Calculated properties

Compound; Space group; Functional; B_0 [GPa]
Y₂RuPd; P4/mmm; r2SCAN; 107
Zn3As2S2; I41/amd; r2SCAN+rVV10; 74
IrSnAs; Pmn21; r2SCAN+rVV10; 148
Ta₂W₉As; P4/nmm; PBEsol; 256